Calculated properties

amorphous Si3N4 with 4.3 NH2 and 4.3 NH per nm², trihydrido(trimethylamine)aluminium adsorbed, 1.16 nm² cell, gas at 10 Pa / transition-state theory on optB88-vdW//r²SCAN+rVV10 (remark: not checked against measurements; one patch of a glass that a learned potential made; the slab has a lower form) / log10 θ_mol,eq (fractional, non-reactive) at 250 °C: -3.2
amorphous SiO2 with 4.1 OH per nm², bis(ethylcyclopentadienyl)ruthenium adsorbed on a full inhibitor layer of dichlorodimethylsilane (bound by SiMe2Cl2 + H* → SiC2H6Cl* + HCl; 2.8 per nm²), less one molecule per cell,, 1.45 nm² cell, gas at 10 Pa / transition-state theory on r²SCAN+rVV10 (remark: not checked against measurements; one patch of a glass that a learned potential made; the slab has a lower form; with estimated vibrations) / log10 θ_mol,eq (fractional, non-reactive) at 250 °C: -7.1
clean (110) surface of tungsten, WCl5 adsorbed on a full inhibitor layer of (dimethylamino)trimethylsilane (bound by SiMe3(NMe2) → SiC5H14N* + ½ H2; 2.0 per nm²), less one molecule per cell,, 1.48 nm² slab cell, gas phase at 10 Pa / transition-state theory on rev-vdW-DF2//r²SCAN+rVV10 (remark: not checked against measurements; with estimated vibrations) / log10 θ_mol,eq (fractional, non-reactive) at 400 °C: 0.0
clean (0001) surface of ruthenium, tricarbonyl(trimethylenemethane)ruthenium adsorbed on a full inhibitor layer of butanethiol (bound by BuSH → C4H9S* + ½ H2; 5.7 per nm²), 1.57 nm² slab cell, gas phase at 10 Pa / transition-state theory on r²SCAN+rVV10 (remark: not checked against measurements; with estimated vibrations) / log10 θ_mol,eq (fractional, non-reactive) at 250 °C: -10.6
amorphous Al2O3 with 7.2 OH per nm², imidazole adsorbed, 1.11 nm² cell, gas at 10 Pa / transition-state theory on ωB97M-V//r²SCAN+rVV10 (remark: not checked against measurements; one patch of a glass that a learned potential made; the slab has a lower form) / log10 θ_mol,eq (fractional, non-reactive) at 250 °C: 0.0
amorphous HfO2 with 6.7 OH per nm², phenylphosphonic acid adsorbed, 1.19 nm² cell, gas at 10 Pa / transition-state theory on HSE06-D3(BJ)//r²SCAN+rVV10 (remark: not checked against measurements; one patch of a glass that a learned potential made) / log10 θ_mol,eq (fractional, non-reactive) at 250 °C: 0.0